First-principles data

Crystal & Symmetry & Functional & Result \\
\hline
Ru2FeSr6O12 & C2/m & r²SCAN+U & Sr 4d projected DOS at the Fermi level (states/eV per Sr atom) 0.047; Fe 3d projected DOS at the Fermi level (states/eV per Fe atom) 0.096; Ru 4d projected DOS at the Fermi level (states/eV per Ru atom) 1.59; O 2p projected DOS at the Fermi level (states/eV per O atom) 0.13 \\
Y3Rh4 & R-3 & r²SCAN & Y 4d projected DOS at the Fermi level (states/eV per Y atom) 0.27; Rh 4d projected DOS at the Fermi level (states/eV per Rh atom) 0.58 \\